Computed values

Compound, System, Theory, Remark, Result
subsurface Si interstitial at the Al-terminated θ-CuAl2(001) surface, "1.4 Si atoms/nm², most stable site 2.15 to 5 Å deep", BEEF-vdW on rescaled rev-vdW-DF2 geometries, "the same calculation in rev-vdW-DF2 missed its lab check on pure metals; metastable, as a structure with a displaced host atom lies lower", "absorption energy (Si taken from solid Si, negative if exothermic) 1.74 eV; energy relative to the Si adatom 1.70 eV"
subsurface interstitial Cl under the Mo(100) surface, "1.3 Cl atoms/nm², most stable site 2.15 to 4.3 Å deep", BEEF-vdW on rescaled rev-vdW-DF2 geometries, "the same calculation in rev-vdW-DF2 missed its lab check on pure metals; metastable, as a structure with a displaced host atom lies over 1 eV lower", "energy of absorption per Cl atom from HCl gas, releasing ½ H2 gas (negative for exothermic uptake) 6.56 eV; energy relative to the Cl adatom 8.73 eV"